Computed values

With RPBE, we obtain for N diffusion along the coincidence interface of Cu(111) with Ta-terminated trigonal Ta2N(0001) (matched at 13:9 surface cells, rotated by 13.9°, Ta2N strained by -1.2% and -1.2%) (remark: the same calculation in r2SCAN missed its lab check; an idealized interface; some host atoms leave their sites in the lowest form) a segregation energy from its most stable site in bulk Cu (negative if bound) of -2.52 eV.

With DD-PBE0 on HSE06 geometries, we obtain for a Ca–vacancy defect pair (CaGa–VO) in beta-Ga$_{2}$O$_{3}$ (charge +3, spin 1, on the Ga site with 4 O at a mean 1.84 Å and the O site with 3 Ga at a mean 1.91 Å, about C1 symmetry, nucleus: Ga with 4 O at 1.82 to 1.86 Å, 3.38 Å from the atom with the most spin) a net spin on the atom (in its Voronoi cell) of -0.002 electrons.

With PBEsol on rescaled r2SCAN geometries, we obtain for an added boron atom in amorphous Ti$_{35}$Al$_{15}$N$_{50}$ (single periodic cell, highest barrier point of the easiest cell-spanning diffusion path, surrounded by N at 1.36 Å and three Ti at 2.14, 2.21, 2.40 Å, static energies without ZPE) (remark: not checked against measurements; the glass itself settled at a site, which makes this unsure; the glass itself settled at a saddle, which makes this unsure; a most stable site has a host atom moved to another place, and a lower one may have been missed; for H in metallic glasses such barriers are mostly above the measured ones; a learned potential made the glass) an activation energy of diffusion of 3.80 eV.

Calculations on the band of the Hf-O stretch of OH bonded to Hf (mixed with the motion of the slab's own bonds; the highest in wavenumber of 3 such; one mode per cell) at the reacting site before the step Hf-O-H* + InMe3 → Hf-O-InMe2* + CH4 (earlier: HfCl4 binds at O-H and loses Cl as HCl, then H2O replaces the grafted group's Cl with OH, releasing HCl (three times)) on α-cristobalite SiO2(101) with 4.9 single silanols per nm² (1.6 nm² cell) with rev-vdW-DF2 (remark: such values missed their lab check in r2SCAN+rVV10; less sure, as it couples to atoms that were held) yield a harmonic wavenumber of 685 cm-1.

With r2SCAN+rVV10, we obtain for Hf$_{0.5}$Zr$_{0.5}$O$_{2}$:Ba (Pca2₁, 3.12% cation-site substitution, 1.56% of O sites vacant for charge balance) ((111) thin film, in-plane biaxial strain 0%, one Zr$_{16}$Hf$_{15}$BaO$_{63}$ quasirandom supercell, homogeneous ferroelectric switching along the Pbcm path in which O²⁻ penetrates the cation planes) a volume per cation site (at the transition state) of 33.27 Å³ and a calculated band gap (at the transition state) of 4.10 eV.

Calculations on a gain peak (mostly the O-C stretch of CH3 bonded to O) in the infrared difference spectrum (after less before, reacting groups only, field normal to the surface, 20 cm-1 line width) of the step N-H* + SiPh(OMe)3 → N-SiPh(OMe)2* + MeOH on β-phase Si$_{3}$N$_{4}$ (0001) surface with areal densities of 6.0 NH$_{2}$/nm² and 6.0 NH/nm² (1.5 nm² surface cell) with r2SCAN+rVV10 (remark: such values missed their lab check in r2SCAN+rVV10; the product may have lower forms) yield a harmonic wavenumber of 1087 cm-1.

With DFT (PBEsol), we obtain for isolated Cu(ads) at step B (triangular microfacet) of Zn(0001) an energy at the step's foot relative to the terrace of -1.106 eV.

With PBE0-D3(BJ) on r2SCAN+rVV10 geometries, we obtain for the reaction Na-O + NH3 → Na-NH2 + H-O of one molecule with one Na-O bond in amorphous Na2Si2O5 (at one 2.27 Å bond picked for a low transition state, with the attacked Na bonded to 4 O, and the leaving O to 1 Si and 3 Na at angles of 88°, 120° and 139° to the bond) (remark: barely checked against measurements; a learned potential made the glass; other bonds change too; probably about 0.2 eV too low, to judge by coupled cluster on molecules; the search is unsure in glasses with a metal; a higher saddle may lie on the way) an activation barrier (from the molecule's lowest state beside the bond) of 1.22 eV.

With PBEsol on r2SCAN+rVV10 geometries, we obtain for a vacuum-separated ZrO$_{2}$ (001) slab containing 6 cation planes and constructed from the antipolar orthorhombic structure (space group Pbca) (Miller indices referred to the 10.1 × 5.3 × 5.1 Å cell, unpassivated, 1 La_Zr + 1 H_i per 53 Å² surface cell, dopants in the outermost cation layer) (remark: not checked against measurements; includes a lasting rearrangement of the host) a solution energy (taking up hexagonal La2O3 and H2O and giving off monoclinic ZrO2) of -2.058 eV per La and a change on doping in the vacuum-level step (face near the dopants minus far face) of -0.34 eV.

Calculations on an O atom (bonded to 3 Ga; 2.80 Å from the defect) at an O vacancy with one H 2.1 Å away (charge -1; as H on metal; the missing O was bonded to 3 Ga; the metals nearest to the vacant site are Ga at 1.5 Å, Ga at 1.7 Å, Ga at 2.5 Å, Ga at 3.5 Å and Zn at 3.5 Å) in amorphous Ga-Zn mixed oxide with a molar Ga-to-Zn ratio of 5:1 with DFT (r2SCAN) (remark: not checked against measurements; a learned potential made the glass; metals trap two of the electrons; without the cell's charged background, about 0.2 eV higher per unit of positive charge; with the core hole its sign may differ) yield an initial-state O 1s binding-energy shift (relative to its element's mean in the defect-free film) of -0.10 eV and an initial-state O 1s binding-energy shift (relative to the same atom without the defect) of 0.02 eV.

With LAK on r2SCAN geometries, we obtain for an O atom (bonded to 2 In and 1 Ga; 1.76 Å from the defect) at interstitial H (charge +1; as a hydroxyl; nearest metals Zn at 2.3 Å, Zn at 2.5 Å, Ga at 2.7 Å, Ga at 3.0 Å and In at 3.0 Å) in amorphous InGaZnO4 (cooled at 270 K/ps) (remark: such values missed their lab check; a learned potential made the glass) a quadrupole coupling C_Q of ¹⁷O of 3.87 MHz.

With r2SCAN+rVV10, we obtain for the etch step (*Ge)2(*GeF)GeF + H2O(g) → (*Ge)2GeF(OH) + *GeHF (H2O breaking the Ge-Ge dimer bond) on F/Ge(100)-(2×1) with F-Ge-Ge-F dimers (cell area 1.28 nm²) (remark: this method missed its lab check on barriers) an activation barrier (from the adsorbed state) of 0.84 eV, a transition-state energy (relative to the separated reactants) of 0.09 eV and a reverse barrier of 0.86 eV.